Relaxed structures from a DFT study of a Si dangling bond (backed by three Si) near the interface of HfSiO4 on Si(001)

They can include metastable forms and reference structures, such as a clean host or a free molecule. Learned potentials proposed many of the starting structures, and made any amorphous part.

A reaction's end (H6Hf19O89Si123), relaxed in r2SCAN:
237
Lattice="10.8885 0 0 0 10.8885 0 -1.2979 0.0441 32.6726" pbc="T T T"
O 9.253 1.444 0.134
O 1.215 3.951 0.057
O 3.601 6.828 0.063
Si 4.834 5.785 0.43
Si 5.635 10.257 0.436
Si 0.257 5.234 0.452
Si 8.11 2.513 0.627
Si 7.443 8.665 0.614
Si 10.357 0.362 0.682
Si 2.291 2.898 0.74
Si 2.558 7.936 0.718
Si 9.334 4.195 1.724
Si 6.488 1.251 1.758
Si 6.461 6.888 1.783
Si 3.85 9.544 1.843
Si 3.854 4.165 1.897
Si 9.198 9.584 1.875
Si 1.051 1.427 2.035
Si 1.112 6.739 2.054
Si 5.201 2.701 3.144
Si 7.898 5.506 3.08
Si 2.477 0.013 3.221
Si 10.569 8.189 3.214
Si 7.865 0.041 3.272
Si 10.589 2.861 3.281
Si 5.135 8.167 3.271
Si 2.516 5.444 3.379
Si 6.573 4.104 4.49
Si 3.816 1.402 4.569
Si 9.233 1.441 4.593
Si 9.201 6.835 4.558
Si 1.091 9.542 4.562
Si 6.509 9.549 4.613
Si 1.089 4.118 4.677
Si 3.833 6.845 4.689
Si 10.624 0.05 5.91
Si 7.888 2.788 5.947
Si 5.229 5.448 5.935
Si 5.156 0.042 5.953
Si 2.453 2.727 5.975
Si 10.587 5.507 5.953
Si 2.435 8.215 5.979
Si 7.874 8.187 5.957
Si 1.084 1.374 7.33
Si 6.528 1.413 7.295
Si 3.833 4.113 7.291
Si 9.249 4.134 7.327
Si 6.542 6.82 7.34
Si 1.064 6.855 7.314
Si 3.799 9.579 7.336
Si 9.261 9.572 7.274
Si 7.895 0.038 8.634
Si 2.456 5.486 8.632
Si 2.442 0.035 8.71
Si -0.275 2.759 8.678
Si 5.181 2.768 8.661
Si 7.903 5.479 8.713
Si -0.282 8.223 8.66
Si 5.165 8.199 8.684
Si 3.833 1.42 10.026
Si 9.226 1.392 10.022
Si 1.119 4.131 10.012
Si 3.785 6.836 10.036
Si 9.265 6.872 10.041
Si 6.552 9.574 10.027
Si 6.518 4.115 10.056
Si 1.074 9.545 10.053
Si -0.304 0.026 11.372
Si 5.194 0.062 11.379
Si 7.855 2.726 11.408
Si 2.502 2.799 11.381
Si -0.234 5.508 11.36
Si 5.152 5.49 11.403
Si 2.437 8.187 11.423
Si 7.897 8.214 11.412
Si 1.12 1.391 12.632
Si 9.26 4.139 12.645
Si 3.842 9.581 12.715
Si 6.487 1.394 12.84
Si 3.843 4.136 12.823
Si 1.09 6.822 12.816
Si 6.509 6.853 12.758
Si 9.241 9.581 12.793
Si -0.23 2.769 13.912
Si 2.467 0.068 14.018
Si 7.881 5.431 14.029
Si -0.299 8.197 14.148
Si 5.18 8.268 14.133
Si 2.486 5.488 14.202
Si 7.851 10.9 14.188
Si 5.159 2.779 14.259
Si 9.314 1.472 15.288
Si 1.046 4.052 15.398
Si 9.116 6.858 15.417
Si 1.16 9.583 15.397
Si 3.673 1.41 15.543
Si 3.872 6.892 15.549
Si 6.619 4.135 15.569
Si 6.532 9.54 15.661
Si -0.153 0.19 16.598
Si -0.496 5.318 16.572
Si 5.688 5.969 16.7
Si 8.354 2.995 16.786
Si 2.732 8.53 16.82
Si 4.904 10.79 16.84
Si 1.954 2.441 16.872
Si 7.368 7.622 16.858
O 9.373 4.217 17.248
O 0.862 1.268 17.393
O 3.849 9.631 17.526
O 4.778 3.404 17.593
H 9.948 10.327 17.607
O 0.33 6.181 17.673
O 8.167 2.081 18.102
H 3.952 3.571 18.081
H 5.4 5.797 18.142
O 5.41 0.718 18.169
H 5.474 3.452 18.255
O 2.068 8.206 18.287
O 2.277 3.014 18.366
O 7.657 7.585 18.483
Hf 0.57 7.16 19.312
O 3.139 0.637 19.603
Si 4.777 0.965 19.628
O -0.337 0.444 19.842
O 9.904 8.555 19.782
Hf 3.186 9.398 19.886
Hf 8.804 1.719 19.954
Hf 1.463 2.058 19.977
O 9.788 5.876 20.001
O 4.138 7.708 20.094
O -0.155 3.24 20.151
O 7.471 0.391 20.313
O 5.071 2.417 20.266
O 4.298 5.001 20.255
O 1.927 6.236 20.326
O 1.261 9.218 20.342
Hf 8.223 7.292 20.354
O 8.287 3.634 20.451
Si -0.242 9.835 20.516
O 5.168 10.514 20.516
Si 9.682 4.381 20.718
Si 3.498 6.345 20.738
Si 4.2 3.584 21.044
O 2.662 3.132 21.084
O 7.583 8.983 21.279
Si 6.6 10.349 21.461
O 7.024 6.215 21.651
O 1.368 0.926 21.887
O 9.311 1.649 22.103
O 3.152 9.742 22.061
O -0.642 9.893 22.077
O 9.936 4.719 22.292
O 3.611 6.545 22.318
O 9.276 7.349 22.345
O 4.864 3.867 22.522
O 5.724 9.226 22.624
Si 2.651 0.279 22.719
O 6.899 0.552 22.672
O 3.814 1.344 22.926
Si 8.004 1.659 23.125
Si 9.642 6.024 23.219
Hf 7.334 7.988 23.202
Hf -0.198 0.385 23.322
Hf 6.53 5.031 23.326
Hf 4.114 8.174 23.328
O 7.315 3.099 23.366
O 5.721 6.947 23.907
O 2.066 7.979 24.021
O 8.23 5.889 24.052
O 1.835 10.89 24.107
Hf 4.557 2.663 24.221
O 0.026 6.171 24.18
O 8.894 0.993 24.356
O 7.833 9.128 24.665
Si 1.326 6.805 24.881
O 5.662 1.279 25.024
O -0.249 10.011 24.959
O 5.607 4.366 25.171
O 2.426 5.649 25.207
O 3.963 9.198 25.165
O 2.991 3.097 25.343
Hf 1.734 9.419 25.729
Hf 8.849 10.315 25.801
Si 2.513 4.381 26.212
O 0.949 7.665 26.201
Si 5.898 1.081 26.589
Si 4.521 9.25 26.691
O 7.438 0.676 26.925
O -1.061 1.172 26.949
O 1.054 4.275 26.938
O 5.647 8.145 27.06
O 5.059 10.707 27.094
Hf 5.701 4.41 27.217
O 1.202 10.627 27.213
O 5.603 2.48 27.304
O 3.578 4.609 27.446
O 8.975 9.166 27.406
O 3.15 9.084 27.52
O 7.621 4.703 27.732
Si 0.205 0.773 27.816
O 1.129 2.013 28.394
O 5.187 6.134 28.647
Si 5.799 7.641 28.621
Hf 8.406 1.095 28.681
Hf 0.594 4.092 28.786
O 9.564 3.202 28.89
Si 8.47 8.887 28.907
Si 8.642 4.596 28.984
O 7.382 7.673 28.998
O 3.534 0.842 29.052
O -0.927 5.607 29.056
O -0.59 0.297 29.181
O 5.245 3.801 29.541
O 7.838 10.263 29.469
Si 2.309 1.694 29.574
O 1.617 5.715 29.641
O 4.905 8.561 29.582
Hf 3.675 5.043 29.7
Hf 3.35 9.776 29.662
O 7.168 2.073 29.783
O -1.087 8.507 29.821
O 2.406 3.306 29.891
O 1.617 8.774 29.923
O 7.718 4.552 30.326
Si 6.544 3.399 30.427
Hf 0.178 7.018 30.397
O 1.577 0.67 30.608
Hf 0.197 10.102 30.74
O 3.981 5.391 31.585
O 3.856 10.266 31.556
O -0.952 6.106 31.718
H 6.571 8.306 31.917
O 6.11 3.197 31.962
O -1.041 10.801 32.039
O 0.404 8.429 32.056
H 1.7 2.239 32.323

A reaction's end (H6Hf19O89Si123), relaxed in r2SCAN:
237
Lattice="10.8885 0 0 0 10.8885 0 -1.2979 0.0441 32.6726" pbc="T T T"
O 9.248 1.443 0.132
O 1.214 3.951 0.052
O 3.599 6.828 0.064
Si 0.256 5.234 0.448
Si 4.831 5.785 0.432
Si 5.633 10.258 0.436
Si 8.106 2.512 0.626
Si 7.44 8.664 0.61
Si 10.352 0.361 0.682
Si 2.288 2.898 0.737
Si 2.556 7.936 0.718
Si 9.334 4.194 1.721
Si 6.486 1.249 1.758
Si 6.46 6.887 1.782
Si 3.849 9.543 1.842
Si 3.851 4.163 1.895
Si 9.195 9.581 1.872
Si 1.048 1.427 2.032
Si 1.11 6.737 2.051
Si 5.198 2.698 3.14
Si 7.897 5.503 3.076
Si 2.475 0.011 3.217
Si 10.566 8.186 3.21
Si 7.862 0.037 3.269
Si 10.587 2.859 3.277
Si 5.133 8.164 3.269
Si 2.513 5.441 3.376
Si 6.573 4.1 4.483
Si 3.814 1.398 4.565
Si 9.232 1.438 4.589
Si 9.199 6.831 4.554
Si 1.089 9.538 4.555
Si 6.507 9.545 4.61
Si 1.087 4.114 4.674
Si 3.831 6.84 4.684
Si 5.154 0.038 5.948
Si 10.623 0.045 5.903
Si 7.886 2.784 5.94
Si 5.228 5.441 5.926
Si 10.584 5.503 5.949
Si 2.452 2.722 5.97
Si 2.433 8.211 5.972
Si 7.872 8.181 5.953
Si 1.083 1.367 7.324
Si 6.527 1.408 7.287
Si 3.835 4.107 7.283
Si 9.247 4.128 7.321
Si 6.538 6.81 7.332
Si 1.063 6.85 7.307
Si 3.797 9.573 7.33
Si 9.261 9.566 7.266
Si 7.894 0.032 8.623
Si 2.458 5.479 8.62
Si 2.439 0.028 8.705
Si -0.277 2.752 8.669
Si 5.181 2.76 8.655
Si 7.899 5.471 8.706
Si -0.283 8.219 8.653
Si 5.161 8.188 8.674
Si 3.833 1.411 10.019
Si 9.226 1.383 10.013
Si 1.123 4.123 9.996
Si 3.778 6.83 10.028
Si 9.264 6.864 10.028
Si 1.07 9.541 10.048
Si 6.553 9.561 10.008
Si 6.519 4.105 10.052
Si -0.23 5.502 11.338
Si -0.308 0.021 11.37
Si 5.195 0.041 11.361
Si 7.86 2.714 11.404
Si 2.5 2.79 11.371
Si 5.147 5.483 11.39
Si 2.426 8.178 11.419
Si 7.901 8.211 11.399
Si 1.115 1.389 12.63
Si 9.283 4.126 12.626
Si 6.508 6.851 12.732
Si 3.838 9.57 12.703
Si 6.497 1.357 12.82
Si 3.834 4.133 12.81
Si 1.071 6.816 12.81
Si 9.242 9.572 12.793
Si -0.22 2.769 13.927
Si 2.458 0.053 14.006
Si 7.904 5.436 13.978
Si 5.179 8.258 14.116
Si 5.163 2.747 14.205
Si 2.469 5.487 14.186
Si -0.312 8.187 14.161
Si 7.856 10.88 14.201
Si 9.326 1.46 15.296
Si 1.059 4.056 15.418
Si 9.081 6.85 15.429
Si 1.165 9.573 15.405
Si 3.678 1.402 15.509
Si 6.66 4.087 15.453
Si 3.859 6.889 15.518
Si 6.514 9.513 15.664
Si -0.116 0.207 16.605
Si -0.504 5.324 16.573
Si 5.621 5.809 16.62
Si 8.355 2.989 16.782
Si 2.745 8.524 16.829
Si 4.895 10.801 16.828
Si 2.02 2.467 16.896
Si 7.289 7.574 16.877
O 9.361 4.221 17.24
O 0.907 1.287 17.384
O 3.852 9.642 17.535
H 9.99 10.345 17.618
O 0.309 6.195 17.677
O 5.167 4.925 17.909
O 5.351 0.825 18.12
O 8.182 2.092 18.11
O 2.099 8.177 18.298
O 2.371 2.991 18.388
O 7.601 7.689 18.484
H 4.777 5.191 18.757
H 7.143 5.57 19.06
Hf 0.563 7.17 19.32
O 3.137 0.637 19.624
Si 4.769 1 19.613
H 7.387 5.054 19.552
O -0.342 0.434 19.838
O 9.891 8.535 19.787
Hf 3.185 9.41 19.903
Hf 8.822 1.71 19.953
Hf 1.498 2.074 19.97
O 9.8 5.866 20.016
O -0.125 3.245 20.143
O 4.114 7.71 20.167
O 7.496 0.373 20.294
O 5.062 2.446 20.256
O 4.271 5.052 20.33
Hf 8.191 7.242 20.335
O 1.25 9.219 20.325
O 1.886 6.249 20.39
O 8.33 3.616 20.514
Si -0.259 9.826 20.513
O 5.184 10.53 20.472
Si 9.729 4.374 20.747
Si 3.441 6.374 20.831
O 2.661 3.151 21.112
Si 4.2 3.591 21.058
O 7.569 8.959 21.255
Si 6.609 10.345 21.435
O 7 6.229 21.706
O 1.365 0.934 21.887
O 9.32 1.642 22.107
O 3.151 9.758 22.061
O -0.642 9.886 22.077
O 9.988 4.723 22.315
O 9.263 7.335 22.332
O 3.566 6.549 22.405
O 4.873 3.87 22.533
O 6.903 0.555 22.646
O 5.722 9.239 22.61
Si 2.647 0.294 22.721
O 3.815 1.355 22.925
Si 8.004 1.657 23.121
Si 9.653 6.03 23.227
Hf 7.33 7.992 23.185
Hf -0.199 0.384 23.318
O 7.317 3.096 23.377
Hf 6.537 5.033 23.367
Hf 4.124 8.2 23.357
O 5.722 6.971 23.932
O 2.069 8.012 24.049
O 8.248 5.872 24.067
O 1.837 10.905 24.111
Hf 4.552 2.668 24.227
O 0.028 6.212 24.193
O 8.888 0.986 24.353
O 7.848 9.126 24.654
Si 1.33 6.83 24.9
O 5.651 1.278 25.029
O -0.243 10.021 24.968
O 5.603 4.373 25.187
O 2.425 5.67 25.223
O 3.976 9.228 25.175
O 2.987 3.112 25.344
Hf 1.735 9.439 25.74
Hf 8.848 10.313 25.799
Si 2.509 4.394 26.218
O 0.953 7.685 26.224
Si 5.9 1.087 26.593
Si 4.526 9.264 26.704
O 7.441 0.681 26.92
O 1.05 4.285 26.941
O -1.062 1.181 26.951
O 5.648 8.154 27.069
O 5.065 10.718 27.117
Hf 5.697 4.417 27.233
O 1.204 10.639 27.232
O 5.608 2.487 27.308
O 8.969 9.168 27.409
O 3.572 4.613 27.454
O 3.152 9.095 27.527
O 7.617 4.715 27.739
Si 0.201 0.786 27.823
O 1.123 2.025 28.401
Si 5.796 7.649 28.63
Hf 8.402 1.101 28.68
O 5.181 6.143 28.654
Hf 0.59 4.101 28.789
O 9.561 3.212 28.892
Si 8.466 8.893 28.91
Si 8.639 4.605 28.989
O 7.379 7.678 29.008
O 3.532 0.854 29.059
O -0.931 5.617 29.06
O -0.597 0.309 29.187
O 5.244 3.809 29.541
O 7.833 10.271 29.468
Si 2.305 1.703 29.58
O 1.615 5.724 29.643
O 4.902 8.57 29.59
Hf 3.67 5.05 29.704
Hf 3.346 9.786 29.663
O 7.166 2.08 29.783
O -1.09 8.516 29.823
O 2.402 3.315 29.9
O 1.614 8.781 29.925
O 7.715 4.558 30.332
Si 6.541 3.405 30.429
Hf 0.175 7.026 30.397
O 1.573 0.677 30.611
Hf 0.193 10.108 30.74
O 3.982 5.392 31.589
O 3.852 10.274 31.558
O -0.954 6.11 31.718
H 6.568 8.305 31.914
O 6.105 3.198 31.962
O -1.046 10.799 32.041
O 0.402 8.433 32.057
H 1.698 2.236 32.323

A reaction's end (H6Hf19O89Si123), relaxed in r2SCAN:
237
Lattice="10.8885 0 0 0 10.8885 0 -1.2979 0.0441 32.6726" pbc="T T T"
O 9.26 1.444 0.134
O 1.225 3.95 0.058
O 3.609 6.829 0.068
Si 4.84 5.784 0.428
Si 5.638 10.255 0.432
Si 0.263 5.23 0.453
Si 8.115 2.512 0.627
Si 7.449 8.664 0.611
Si 10.362 0.361 0.686
Si 2.3 2.896 0.74
Si 2.561 7.935 0.716
Si 9.343 4.191 1.726
Si 6.495 1.247 1.758
Si 6.471 6.885 1.781
Si 3.857 9.541 1.843
Si 3.864 4.162 1.897
Si 9.205 9.582 1.876
Si 1.06 1.426 2.036
Si 1.12 6.736 2.054
Si 5.212 2.699 3.144
Si 7.909 5.505 3.081
Si 2.487 0.012 3.222
Si 10.579 8.187 3.214
Si 7.873 0.039 3.273
Si 10.6 2.859 3.283
Si 5.144 8.164 3.27
Si 2.526 5.441 3.379
Si 6.586 4.101 4.491
Si 3.828 1.399 4.57
Si 9.246 1.437 4.596
Si 9.214 6.832 4.558
Si 1.103 9.538 4.563
Si 6.52 9.545 4.614
Si 1.101 4.114 4.679
Si 3.846 6.84 4.691
Si 10.638 0.047 5.912
Si 7.902 2.785 5.948
Si 5.244 5.443 5.938
Si 5.169 0.039 5.954
Si 2.468 2.724 5.976
Si 10.6 5.505 5.954
Si 2.449 8.212 5.981
Si 7.888 8.184 5.957
Si 1.1 1.369 7.332
Si 6.543 1.408 7.296
Si 3.849 4.106 7.295
Si 9.265 4.13 7.328
Si 6.56 6.816 7.341
Si 1.08 6.85 7.316
Si 3.815 9.575 7.338
Si 9.276 9.566 7.276
Si 7.91 0.033 8.635
Si 2.473 5.481 8.634
Si 2.46 0.031 8.714
Si -0.257 2.756 8.678
Si 5.198 2.761 8.667
Si 7.922 5.476 8.716
Si -0.265 8.219 8.664
Si 5.184 8.194 8.684
Si 3.853 1.41 10.035
Si 9.244 1.388 10.019
Si 1.139 4.125 10.015
Si 3.807 6.83 10.034
Si 9.287 6.865 10.048
Si 6.571 9.566 10.029
Si 6.537 4.114 10.058
Si 1.093 9.54 10.055
Si -0.286 0.025 11.369
Si 5.213 0.047 11.389
Si 7.877 2.724 11.406
Si 2.525 2.794 11.386
Si -0.207 5.503 11.368
Si 5.17 5.487 11.407
Si 2.461 8.18 11.422
Si 7.917 8.209 11.417
Si 1.137 1.388 12.632
Si 9.285 4.13 12.648
Si 3.863 9.561 12.73
Si 6.512 1.39 12.835
Si 3.861 4.136 12.832
Si 1.131 6.814 12.821
Si 6.524 6.852 12.763
Si 9.266 9.578 12.791
Si -0.199 2.768 13.923
Si 2.476 0.055 14.014
Si 7.904 5.43 14.021
Si -0.256 8.197 14.134
Si 2.523 5.489 14.231
Si 5.196 8.248 14.164
Si 7.879 10.906 14.182
Si 5.182 2.77 14.253
Si 9.348 1.465 15.291
Si 1.079 4.048 15.415
Si 9.164 6.856 15.387
Si 1.19 9.57 15.411
Si 3.682 1.398 15.527
Si 6.652 4.12 15.556
Si 3.919 6.86 15.621
Si 6.551 9.562 15.65
Si -0.123 0.183 16.606
Si -0.471 5.32 16.575
Si 8.383 2.989 16.782
Si 5.806 5.967 16.756
Si 7.452 7.679 16.809
Si 2.76 8.519 16.848
Si 4.908 10.796 16.842
Si 1.992 2.444 16.899
O 9.387 4.223 17.24
O 0.891 1.263 17.396
O 3.873 9.631 17.543
H 5.128 3.334 17.647
H 9.977 10.321 17.614
O 0.341 6.194 17.675
H 4.416 3.462 17.817
O 5.354 0.805 18.145
O 8.198 2.066 18.088
O 2.083 8.205 18.312
O 2.314 2.996 18.39
O 5.809 5.76 18.379
O 7.757 7.721 18.417
H 5.146 5.285 18.904
Hf 0.539 7.188 19.317
O 3.106 0.638 19.615
Si 4.738 0.989 19.623
O 9.887 8.564 19.802
O -0.359 0.455 19.852
Hf 3.168 9.411 19.919
Hf 8.784 1.73 19.957
Hf 1.438 2.063 19.971
O 9.746 5.886 19.964
O -0.18 3.252 20.12
O 4.076 7.708 20.202
O 7.443 0.403 20.3
O 5.019 2.433 20.271
O 4.19 5.012 20.285
Hf 8.174 7.292 20.304
O 1.237 9.239 20.346
O 1.84 6.261 20.4
O 8.265 3.639 20.451
Si -0.268 9.848 20.532
O 5.145 10.522 20.486
Si 9.661 4.395 20.691
Si 3.404 6.353 20.822
O 2.604 3.131 21.12
Si 4.141 3.575 21.058
O 7.547 8.983 21.243
Si 6.576 10.355 21.441
O 6.985 6.222 21.631
O 1.34 0.931 21.898
O 9.288 1.659 22.109
O 3.13 9.761 22.077
O -0.671 9.905 22.091
O 9.934 4.736 22.261
O 9.242 7.353 22.303
O 3.547 6.507 22.4
O 4.832 3.877 22.519
O 5.701 9.233 22.604
Si 2.627 0.299 22.733
O 6.879 0.548 22.661
O 3.795 1.359 22.929
Si 7.974 1.661 23.124
Si 9.624 6.037 23.186
Hf 7.316 7.996 23.171
Hf -0.221 0.4 23.331
Hf 6.507 5.043 23.305
Hf 4.094 8.182 23.329
O 7.272 3.096 23.36
O 5.708 6.958 23.891
O 8.214 5.89 24.021
O 2.042 8.004 24.026
O 1.817 10.91 24.124
Hf 4.554 2.674 24.222
O 0.002 6.201 24.154
O 8.861 0.997 24.359
O 7.827 9.123 24.644
Si 1.3 6.82 24.872
O 5.65 1.278 25.021
O -0.268 10.025 24.967
O 5.596 4.381 25.167
O 2.394 5.662 25.205
O 3.957 9.196 25.159
O 2.985 3.112 25.339
Hf 1.715 9.426 25.733
Hf 8.823 10.312 25.795
Si 2.498 4.393 26.207
O 0.92 7.674 26.197
Si 5.882 1.084 26.587
Si 4.51 9.25 26.687
O 7.42 0.677 26.927
O 1.042 4.276 26.938
O 9.81 1.17 26.95
O 5.637 8.148 27.06
O 5.042 10.71 27.09
Hf 5.688 4.417 27.208
O 1.183 10.619 27.231
O 5.585 2.487 27.296
O 3.565 4.622 27.441
O 8.954 9.168 27.405
O 3.137 9.084 27.515
O 7.608 4.706 27.727
Si 0.187 0.773 27.82
O 1.114 2.013 28.392
O 5.178 6.135 28.646
Si 5.788 7.642 28.62
Hf 8.389 1.095 28.681
Hf 0.581 4.092 28.784
O 9.551 3.204 28.887
Si 8.457 8.888 28.908
O 3.526 0.845 29.046
Si 8.629 4.598 28.979
O 7.37 7.673 29.001
O -0.94 5.61 29.054
O -0.607 0.304 29.188
O 5.231 3.799 29.544
O 7.824 10.264 29.472
Si 2.299 1.694 29.567
O 1.605 5.714 29.641
O 4.892 8.563 29.58
Hf 3.665 5.044 29.696
Hf 3.339 9.78 29.659
O 7.155 2.074 29.782
O -1.097 8.509 29.819
O 2.395 3.306 29.887
O 1.609 8.772 29.92
O 7.705 4.556 30.322
Si 6.533 3.402 30.427
Hf 0.167 7.017 30.392
O 1.573 0.665 30.6
Hf 0.189 10.099 30.735
O 3.979 5.39 31.582
O 3.853 10.268 31.554
O -0.956 6.102 31.719
H 6.581 8.306 31.916
O 6.111 3.198 31.965
O -1.036 10.796 32.046
O 0.404 8.424 32.054
H 1.709 2.236 32.323

A reaction's end (H6Hf19O89Si123), relaxed in r2SCAN:
237
Lattice="10.8885 0 0 0 10.8885 0 -1.2979 0.0441 32.6726" pbc="T T T"
O 9.241 1.451 0.139
O 1.198 3.961 0.062
O 3.587 6.835 0.063
Si 4.82 5.793 0.434
Si 5.622 10.268 0.44
Si 0.243 5.247 0.451
Si 8.097 2.521 0.627
Si 7.428 8.675 0.618
Si 10.346 0.368 0.68
Si 2.275 2.909 0.743
Si 2.547 7.945 0.72
Si 9.317 4.209 1.722
Si 6.471 1.264 1.76
Si 6.444 6.9 1.787
Si 3.835 9.556 1.845
Si 3.836 4.177 1.902
Si 9.184 9.595 1.877
Si 1.035 1.437 2.036
Si 1.096 6.752 2.054
Si 5.184 2.713 3.146
Si 7.88 5.517 3.082
Si 2.46 0.024 3.223
Si 10.552 8.2 3.217
Si 7.848 0.053 3.272
Si 10.571 2.873 3.279
Si 5.117 8.18 3.273
Si 2.497 5.457 3.381
Si 6.553 4.118 4.493
Si 3.796 1.415 4.571
Si 9.213 1.457 4.593
Si 9.18 6.848 4.559
Si 1.071 9.556 4.564
Si 6.489 9.564 4.613
Si 1.067 4.131 4.677
Si 3.811 6.86 4.69
Si 10.602 0.066 5.91
Si 7.867 2.802 5.948
Si 5.205 5.463 5.935
Si 5.135 0.056 5.953
Si 2.432 2.742 5.975
Si 10.565 5.52 5.953
Si 2.413 8.229 5.981
Si 7.851 8.202 5.957
Si 1.06 1.392 7.331
Si 6.504 1.429 7.295
Si 3.806 4.131 7.291
Si 9.226 4.149 7.328
Si 6.516 6.837 7.34
Si 1.039 6.871 7.314
Si 3.776 9.595 7.337
Si 9.235 9.59 7.273
Si 7.869 0.055 8.635
Si 2.426 5.501 8.634
Si 2.418 0.053 8.708
Si -0.3 2.776 8.681
Si 5.157 2.788 8.658
Si 7.877 5.496 8.711
Si -0.309 8.241 8.656
Si 5.138 8.215 8.686
Si 3.806 1.445 10.02
Si 9.198 1.411 10.024
Si 1.087 4.151 10.021
Si 3.753 6.853 10.035
Si 9.237 6.891 10.037
Si 1.044 9.566 10.046
Si 6.525 9.59 10.028
Si 6.494 4.133 10.055
Si -0.334 0.044 11.371
Si 5.167 0.09 11.37
Si 7.833 2.749 11.414
Si 2.476 2.817 11.383
Si -0.275 5.529 11.367
Si 5.125 5.508 11.397
Si 2.396 8.205 11.417
Si 7.873 8.23 11.413
Si 1.08 1.418 12.631
Si 9.224 4.164 12.669
Si 3.801 9.612 12.687
Si 6.468 1.41 12.839
Si 3.815 4.16 12.821
Si 1.045 6.848 12.818
Si 6.478 6.871 12.752
Si 9.217 9.597 12.795
Si -0.25 2.801 13.93
Si 2.417 0.076 14.002
Si 7.828 5.45 14.055
Si 5.145 8.309 14.089
Si 7.834 0.03 14.189
Si 2.45 5.517 14.185
Si -0.343 8.213 14.171
Si 5.137 2.797 14.251
Si 9.293 1.496 15.297
Si 1.043 4.08 15.415
Si 9.056 6.876 15.448
Si 1.13 9.603 15.414
Si 3.645 1.416 15.501
Si 3.843 6.939 15.488
Si 6.578 4.133 15.606
Si 6.49 9.553 15.63
Si -0.153 0.239 16.61
Si -0.516 5.343 16.573
Si 5.597 5.978 16.688
Si 8.342 3.008 16.815
Si 2.726 8.552 16.817
Si 4.879 10.821 16.809
Si 1.999 2.478 16.885
Si 7.305 7.675 16.895
O 9.37 4.228 17.251
O 0.874 1.318 17.392
O 3.844 9.661 17.517
H 9.942 10.382 17.617
O 0.318 6.21 17.663
H 4.992 5.629 17.992
O 5.365 0.831 18.102
O 8.204 2.093 18.135
O 2.096 8.197 18.289
O 2.406 2.984 18.369
O 7.649 7.893 18.47
O 7.175 5.428 19.27
Hf 0.611 7.13 19.33
H 6.231 5.414 19.504
O 3.172 0.62 19.624
Si 4.806 0.977 19.607
H 7.551 4.584 19.692
O -0.306 0.368 19.835
O 9.932 8.474 19.797
Hf 8.882 1.635 19.95
Hf 3.213 9.384 19.898
Hf 1.561 2.063 19.967
O 9.85 5.821 20.017
O 4.189 7.7 20.071
O -0.083 3.199 20.159
O 7.544 0.321 20.279
O 5.121 2.419 20.252
O 4.416 5.023 20.273
O 1.998 6.187 20.305
Hf 8.185 7.18 20.271
O 1.287 9.153 20.365
O 8.375 3.594 20.481
Si -0.226 9.762 20.523
O 5.222 10.503 20.451
Si 3.554 6.347 20.738
Si 9.787 4.339 20.753
Si 4.269 3.587 21.038
O 2.724 3.163 21.079
O 7.583 8.906 21.234
Si 6.64 10.298 21.419
O 7.003 6.211 21.765
O 1.398 0.922 21.874
O 3.191 9.742 22.048
O 9.334 1.627 22.087
O -0.621 9.857 22.084
O -0.875 4.675 22.324
O 3.651 6.562 22.314
O 9.28 7.284 22.312
O 4.906 3.858 22.531
O 6.928 0.522 22.622
O 5.746 9.21 22.6
Si 2.678 0.272 22.707
O 3.838 1.341 22.914
Si 8.019 1.63 23.108
Si 9.676 5.997 23.224
Hf 7.359 7.958 23.161
Hf -0.172 0.363 23.312
O 7.331 3.066 23.37
Hf 6.561 5.021 23.4
Hf 4.161 8.169 23.357
O 5.745 6.96 23.966
O 2.108 7.981 24.031
O 8.288 5.83 24.088
O 1.86 10.88 24.093
Hf 4.567 2.652 24.22
O 0.066 6.186 24.171
O 8.912 0.961 24.334
O 7.891 9.095 24.633
Si 1.361 6.808 24.884
O 5.66 1.26 25.026
O -0.217 10.008 24.961
O 5.61 4.348 25.2
O 2.456 5.648 25.214
O 3.988 9.222 25.178
O 3.001 3.09 25.342
Hf 1.757 9.423 25.729
Hf 8.866 10.287 25.786
Si 2.527 4.375 26.214
O 0.978 7.667 26.204
Si 5.916 1.069 26.589
Si 4.536 9.254 26.706
O 7.457 0.656 26.904
O -1.048 1.172 26.938
O 1.063 4.277 26.932
O 5.658 8.146 27.074
O 5.074 10.709 27.123
Hf 5.707 4.398 27.244
O 1.225 10.637 27.212
O 5.639 2.466 27.314
O 8.982 9.146 27.399
O 3.583 4.592 27.457
O 3.163 9.082 27.53
O 7.626 4.711 27.743
Si 0.217 0.777 27.807
O 1.134 2.018 28.396
Si 5.803 7.641 28.634
Hf 8.415 1.094 28.663
O 5.184 6.136 28.66
Hf 0.602 4.097 28.78
O 9.574 3.206 28.884
Si 8.476 8.883 28.901
Si 8.651 4.598 28.99
O 7.387 7.67 29.011
O 3.531 0.844 29.065
O -0.919 5.611 29.061
O -0.584 0.296 29.17
O 5.255 3.801 29.538
O 7.846 10.265 29.452
Si 2.306 1.697 29.583
O 1.624 5.721 29.64
O 4.91 8.563 29.596
Hf 3.676 5.043 29.707
Hf 3.352 9.776 29.663
O 7.184 2.07 29.779
O -1.082 8.51 29.819
O 2.407 3.31 29.9
O 1.617 8.781 29.928
O 7.728 4.547 30.333
Si 6.554 3.393 30.425
Hf 0.182 7.025 30.398
O 1.566 0.684 30.619
Hf 0.191 10.11 30.74
O 3.976 5.393 31.594
O 3.846 10.273 31.56
O -0.956 6.119 31.719
H 6.556 8.316 31.922
O 6.104 3.194 31.955
O -1.054 10.808 32.035
O 0.396 8.441 32.058
H 1.686 2.252 32.327
